Relaxed structures from a DFT study of interstitial H at the (-111) twin boundary in monoclinic HfO2

They can include metastable forms and reference structures, such as a clean host or a free molecule. Learned potentials proposed many of the starting structures, and made any amorphous part.

A periodic cell (HHf120O240, charge -1), relaxed in r2SCAN:
361
Lattice="10.2331 -6.5272 0 9.9524 6.5272 0 3.0351 1.2752 31.4417" pbc="T T T"
O 1.632 0.706 0.061
O 8.36 0.705 0.061
O 15.088 0.705 0.061
O 9.997 -2.734 0.289
O 6.492 3.793 0.289
O 13.221 3.793 0.289
Hf 9.931 -4.943 0.543
O 6.251 -0.577 0.491
O 12.98 -0.577 0.489
Hf 6.425 1.584 0.543
Hf 13.154 1.584 0.542
O 9.475 5.95 0.489
Hf 8.26 -1.383 0.755
Hf 14.988 -1.383 0.754
Hf 11.484 5.144 0.755
Hf 5.048 -2.075 1.153
Hf 11.777 -2.075 1.153
Hf 8.272 4.452 1.152
O 6.969 -2.943 1.253
O 13.698 -2.943 1.252
Hf 3.248 1.542 1.268
Hf 9.976 1.542 1.267
Hf 16.705 1.542 1.268
O 10.194 3.584 1.253
O 3.463 -0.618 1.6
O 10.191 -0.618 1.6
O 16.92 -0.618 1.599
O 7.992 2.435 1.848
O 14.72 2.435 1.849
O 11.497 -4.092 1.851
O 8.715 -4.903 2.167
O 5.21 1.625 2.167
O 11.939 1.623 2.166
O 7.987 -0.936 2.812
O 14.715 -0.936 2.81
O 11.211 5.592 2.811
O 5.209 -1.769 3.194
O 11.937 -1.769 3.193
O 8.432 4.757 3.192
O 3.013 1.332 3.438
O 9.742 1.332 3.436
O 16.47 1.333 3.436
Hf 3.195 -0.855 3.726
Hf 9.923 -0.855 3.725
Hf 16.652 -0.855 3.724
O 9.766 -2.894 3.848
O 6.26 3.633 3.845
O 12.989 3.632 3.844
Hf 11.715 -3.811 4.001
Hf 8.21 2.716 3.997
Hf 14.939 2.715 3.998
Hf 8.473 -4.455 4.17
Hf 4.966 2.073 4.17
Hf 11.696 2.072 4.168
O 10.42 -5.341 4.336
O 6.913 1.186 4.334
O 13.642 1.186 4.334
Hf 6.728 -0.846 4.424
Hf 13.456 -0.848 4.422
Hf 9.952 5.681 4.422
O 6.961 -3.038 4.732
O 13.687 -3.038 4.733
O 10.184 3.489 4.731
O 4.737 0.046 4.928
O 11.465 0.045 4.927
O 18.194 0.046 4.924
O 8.651 -0.738 5.315
O 15.378 -0.741 5.312
O 11.875 5.785 5.314
O 11.509 -3.361 5.989
O 8.004 3.165 5.983
O 14.733 3.168 5.983
O 11.931 2.344 6.35
O 8.709 -4.182 6.354
O 5.201 2.346 6.354
O 6.482 -1.073 6.57
O 13.209 -1.073 6.569
O 9.705 5.457 6.568
Hf 6.721 -3.266 6.882
Hf 13.445 -3.267 6.89
Hf 9.943 3.261 6.879
O 3.026 1.224 6.993
O 9.756 1.227 7.002
O 16.481 1.227 6.99
Hf 4.972 0.334 7.133
Hf 11.703 0.334 7.132
Hf 18.43 0.336 7.132
Hf 1.727 -0.329 7.326
Hf 8.458 -0.331 7.325
Hf 15.183 -0.328 7.321
O 3.675 -1.221 7.44
O 10.405 -1.221 7.438
O 17.128 -1.22 7.434
Hf 10.217 -3.255 7.577
Hf 6.707 3.275 7.569
Hf 13.437 3.272 7.569
O 10.457 -5.446 7.88
O 6.953 1.08 7.872
O 13.678 1.081 7.872
O 8.232 -2.345 8.086
O 14.957 -2.342 8.086
O 11.452 4.182 8.081
O 12.154 -3.16 8.467
O 8.647 3.383 8.451
O 15.375 3.373 8.453
O 4.775 0.749 9.125
O 11.512 0.734 9.129
O 18.23 0.742 9.117
O 1.97 -0.052 9.507
O 8.7 -0.05 9.511
O 15.416 -0.045 9.504
O 9.977 -3.483 9.716
O 6.473 3.046 9.708
O 13.201 3.044 9.709
Hf 13.431 0.847 10.033
Hf 6.699 0.852 10.024
Hf 20.162 0.859 10.036
O 6.521 -1.179 10.11
O 13.244 -1.186 10.127
O 9.745 5.353 10.132
Hf 8.464 -2.069 10.292
Hf 15.189 -2.066 10.29
Hf 11.689 4.455 10.288
Hf 11.951 -2.732 10.487
Hf 8.445 3.817 10.453
Hf 15.172 3.816 10.454
O 13.907 -3.631 10.593
O 10.39 2.89 10.567
O 17.111 2.905 10.571
Hf 3.494 0.863 10.733
Hf 10.236 0.854 10.727
Hf 16.951 0.868 10.718
O 10.425 -1.335 11.019
O 17.149 -1.324 11.005
O 13.648 5.205 11.006
O 8.225 1.769 11.242
O 11.735 -4.77 11.261
O 14.949 1.776 11.256
O 5.445 0.945 11.619
O 12.172 0.955 11.632
O 18.859 0.999 11.59
O 8.233 -1.652 12.288
O 14.951 -1.613 12.278
O 11.472 4.833 12.28
O 12.167 -2.457 12.617
O 8.676 4.086 12.585
O 15.403 4.103 12.592
O 3.257 0.62 12.848
O 9.969 0.613 12.835
O 16.696 0.619 12.842
O 9.988 -3.596 13.239
Hf 10.201 -1.557 13.195
Hf 16.909 -1.543 13.185
O 6.476 2.945 13.184
O 13.207 2.948 13.209
Hf 13.425 4.987 13.177
Hf 8.393 2.067 13.29
Hf 15.116 2.086 13.322
Hf 11.892 -4.498 13.4
O 20.534 0.472 13.683
Hf 5.189 1.388 13.68
Hf 11.906 1.385 13.699
Hf 18.627 1.361 13.662
Hf 7.016 -1.587 13.918
Hf 13.732 -1.584 13.911
O 7.184 0.57 13.926
Hf 10.226 4.933 13.892
O 13.918 0.583 13.954
O 13.725 -3.744 14.122
O 10.163 2.71 14.162
O 16.91 2.743 14.15
O 5.074 -0.704 14.404
O 11.808 -0.683 14.379
O 18.504 -0.734 14.398
O 15.649 -1.325 14.745
O 12.155 5.253 14.732
O 8.924 -1.311 14.75
H 12.196 -5.341 15.244
O 5.33 2.193 15.54
O 18.808 2.197 15.536
O 12.06 2.232 15.553
O 14.832 3.174 15.729
O 11.549 -3.139 15.815
O 8.085 3.225 15.779
O 6.989 -1.965 16.103
O 13.698 -1.947 16.101
O 10.2 4.593 16.075
O 16.998 0.348 16.227
O 10.262 0.367 16.227
Hf 13.565 -4.141 16.302
Hf 10.111 2.443 16.381
Hf 16.86 2.411 16.363
Hf 18.486 -1.132 16.542
O 3.69 0.318 16.48
Hf 5.039 -1.166 16.571
Hf 11.735 -1.122 16.562
Hf 11.706 6.067 16.678
Hf 15.166 -0.553 16.754
Hf 8.444 -0.535 16.763
O 6.488 0.307 16.946
O 13.197 0.322 16.945
O 19.932 0.331 16.919
Hf 10.162 -4.118 17.034
Hf 6.631 2.378 17.034
Hf 13.388 2.387 17.031
O 16.615 -1.955 17.341
O 13.1 4.534 17.321
O 9.86 -1.938 17.374
O 12.074 -4.967 17.62
O 8.572 1.513 17.597
O 15.31 1.505 17.59
O 4.609 2.517 17.955
O 11.344 2.515 17.979
O 18.088 2.517 17.966
O 12.068 -1.664 18.542
O 8.583 4.84 18.52
O 15.305 4.827 18.537
O 8.139 -0.836 18.922
O 14.877 -0.845 18.903
O 11.378 5.699 18.886
O 10.334 -3.918 19.214
O 6.835 2.605 19.199
O 13.569 2.595 19.201
Hf 13.329 4.793 19.446
Hf 10.11 -1.731 19.486
Hf 16.849 -1.741 19.467
O 17.057 0.307 19.541
O 3.591 0.304 19.583
O 10.319 0.314 19.553
Hf 11.858 -5.339 19.713
Hf 8.35 1.197 19.718
Hf 15.086 1.19 19.712
Hf 4.848 1.88 19.879
Hf 11.591 1.872 19.907
Hf 18.321 1.873 19.907
O 13.137 -3.783 20.124
Hf 13.35 -1.75 20.131
Hf 6.619 -1.749 20.142
O 9.635 2.743 20.122
O 16.368 2.736 20.113
Hf 9.858 4.782 20.117
O 6.378 0.438 20.454
O 13.115 0.432 20.456
O 19.842 0.43 20.451
O 8.599 -2.636 20.697
O 15.335 -2.634 20.686
O 11.83 3.894 20.679
O 18.147 -1.811 21.038
O 14.63 4.703 21.04
O 11.412 -1.808 21.055
O 8.564 0.714 21.714
O 15.297 0.716 21.711
O 22.019 0.723 21.72
O 4.638 1.572 22.096
O 11.366 1.567 22.09
O 18.096 1.566 22.089
O 6.855 -1.533 22.303
O 13.589 -1.535 22.301
O 10.086 4.994 22.295
Hf 6.613 0.658 22.593
Hf 13.349 0.652 22.595
Hf 20.079 0.654 22.597
O 10.317 -3.831 22.696
O 6.819 2.697 22.688
O 13.541 2.692 22.693
Hf 8.363 -2.941 22.864
Hf 15.094 -2.943 22.856
Hf 11.588 3.587 22.858
Hf 11.617 -2.288 23.03
Hf 8.115 4.241 23.018
Hf 14.836 4.24 23.019
O 9.659 -1.396 23.222
O 16.394 -1.396 23.211
O 12.885 5.132 23.214
Hf 3.127 0.649 23.29
Hf 9.852 0.646 23.292
Hf 16.584 0.645 23.291
O 13.124 -3.691 23.605
O 9.621 2.836 23.601
O 16.348 2.834 23.601
O 5.111 -0.274 23.816
O 11.841 -0.273 23.817
O 18.572 -0.274 23.816
O 7.906 0.593 24.19
O 14.638 0.587 24.19
O 21.364 0.591 24.194
O 15.299 -3.418 24.855
O 11.792 3.11 24.855
O 18.521 3.105 24.859
O 11.381 -2.598 25.219
O 7.878 3.929 25.215
O 14.604 3.928 25.216
O 3.367 0.866 25.449
O 10.094 0.866 25.447
O 16.823 0.865 25.447
Hf 13.36 -3.479 25.761
O 6.847 -1.443 25.78
O 13.575 -1.442 25.782
Hf 9.854 3.048 25.759
Hf 16.582 3.048 25.76
O 10.071 5.085 25.782
Hf 11.613 -0.576 25.978
Hf 18.343 -0.577 25.977
Hf 14.838 5.95 25.975
Hf 8.123 0.106 26.168
Hf 14.853 0.105 26.169
Hf 11.348 6.633 26.17
Hf 9.863 -3.496 26.419
O 6.154 0.983 26.365
O 12.883 0.984 26.363
O 19.611 0.983 26.367
Hf 6.36 3.031 26.416
Hf 13.087 3.032 26.416
O 9.64 -1.308 26.693
O 16.369 -1.308 26.692
O 12.864 5.219 26.693
O 11.839 -4.393 26.999
O 8.334 2.134 26.997
O 15.062 2.133 26.997
O 14.633 -3.539 27.375
O 11.127 2.987 27.375
O 17.855 2.988 27.376
O 11.862 -1.247 27.917
O 18.591 -1.248 27.917
O 15.087 5.279 27.917
O 7.914 -0.215 28.314
O 14.642 -0.216 28.314
O 11.138 6.311 28.316
O 10.105 -3.288 28.555
O 6.601 3.239 28.553
O 13.33 3.239 28.553
Hf 9.826 -1.105 28.851
Hf 16.555 -1.105 28.851
O 3.306 0.963 28.939
O 10.034 0.963 28.94
O 16.762 0.962 28.939
Hf 13.051 5.422 28.851
Hf 8.042 1.824 29.131
Hf 14.771 1.824 29.131
Hf 21.5 1.824 29.132
Hf 4.741 2.416 29.344
Hf 11.47 2.416 29.343
Hf 18.198 2.416 29.344
Hf 13.091 -1.149 29.511
Hf 9.587 5.378 29.51
Hf 16.315 5.378 29.51
O 6.211 0.924 29.663
O 12.94 0.924 29.663
O 19.668 0.924 29.663
O 13.02 -3.307 29.797
O 9.515 3.22 29.797
O 16.244 3.22 29.797
O 8.39 -1.951 30.118
O 15.119 -1.951 30.117
O 11.615 4.575 30.118
O 11.145 -0.946 30.338
O 17.873 -0.947 30.337
O 14.369 5.581 30.337
O 7.551 2.606 31.143
O 14.28 2.607 31.142
O 21.009 2.607 31.143
